Computed values

## rhombohedral ScAlN2 in R3m, rhombohedral
DFT (PBEsol) results
remark: doubtful: it includes the strain energy of another functional's geometry
formation enthalpy: -1.45 eV/atom

## monoclinic PtNi3Si4 in Pm, monoclinic
DFT (PBEsol) results
formation enthalpy: -0.62 eV/atom

## Y2SiGeO7 in Cm
DFT (PBE) results
remark: doubtful: it includes the strain energy of another functional's geometry
formation enthalpy: -2.91 eV/atom

## rhombohedral Sc4AlN5 in R-3m, rhombohedral
DFT (LDA) results
remark: doubtful: it includes the strain energy of another functional's geometry
formation enthalpy: -2.20 eV/atom